DFT results

- CdBeSi2As4 (I-4): r²SCAN (remark: without LO-TO splitting) highest Γ-point phonon frequency 472 cm-1
- Mn5Si2Al (I4/mmm): rVV10 (remark: without LO-TO splitting) highest Γ-point phonon frequency 379 cm-1